r²SCAN+U run on CaFeSbO5 (space group #15) finished: number of 3d electrons per iron atom in filled states = 5.7, Fe 3d-band center vs. VBM (occupied states) = -4.98 eV, number of 5s electrons per antimony atom in filled states = 0.6, Sb 5s-band center vs. VBM (occupied states) = -8.12 eV, number of 5p electrons per antimony atom in filled states = 1.0, Sb 5p-band center vs. VBM (occupied states) = -4.75 eV
DFT (r2SCAN) run on HfB2O5 (space group #14) finished: number of 5d electrons per hafnium atom in filled states = 1.6, Hf 5d-band center vs. VBM (occupied states) = -3.59 eV, number of 2p electrons per boron atom in filled states = 1.0, B 2p-band center vs. VBM (occupied states) = -5.54 eV, number of 2p electrons per oxygen atom in filled states = 4.9, O 2p-band center vs. VBM (occupied states) = -3.21 eV
r²SCAN+rVV10 run on Sr8IrAu2 (space group #12) finished: maximum ρλ over the transport axes = 45.0 ×10⁻¹⁶ Ω m²
DFT (r2SCAN) run on Sr3Ca5 (space group P4mm) finished: average QTAIM atomic volume of Sr = 37.5 Å³, average QTAIM atomic volume of Ca = 54.2 Å³
DFT (r2SCAN) run on Sc2GaAl2 (space group #38) finished: real part of the dielectric constant at a wavelength of 633 nm = 2.2, ε″(633 nm) = 22
DFT (r2SCAN) run on Pt2FeAl (space group Pmmm) finished: formation energy per atom = -0.68 eV/atom
GW (G0W0 from r²SCAN) run on alpha-manganese(II) telluride finished: computed band-gap energy = 1.25 eV; vs expt.: band gap 1.27 eV (NiAs type)
r²SCAN+rVV10 run on BaSn2O2(OH)2 (space group #11) finished: 46 component of the elastic stiffness tensor in Voigt notation = -5.9 GPa
DFT (r2SCAN) run on LaSc2Pd4Zn (space group #166) finished: lightness (L*) = 73, a* value = 7, b* = 3, C*_ab = 7
DFT (r2SCAN) run on Y4SbS3 (space group #65) finished: 11 component of the elastic stiffness tensor in Voigt notation = 153 GPa, 12 component of the elastic stiffness tensor in Voigt notation = 25.9 GPa, 13 component of the elastic stiffness tensor in Voigt notation = 81.8 GPa, 22 component of the elastic stiffness tensor in Voigt notation = 212 GPa, 23 component of the elastic stiffness tensor in Voigt notation = 25.7 GPa, 33 component of the elastic stiffness tensor in Voigt notation = 150 GPa
DFT (r2SCAN) run on SrNi2In9 (space group #191) finished: average QTAIM atomic volume of Sr = 24.1 Å³, average QTAIM atomic volume of Ni = 15.5 Å³, average QTAIM atomic volume of In = 25.4 Å³
r²SCAN+rVV10 run on SrLaY2Se4 (space group #10) finished: ε_2^inter(0.5 eV) = 36, ε_2^inter(0.75 eV) = 10, ε_2^inter(1 eV) = 3.7, ε_2^inter(1.25 eV) = 2.1, ε_2^inter(1.5 eV) = 1.9, ε_2^inter(2 eV) = 2.2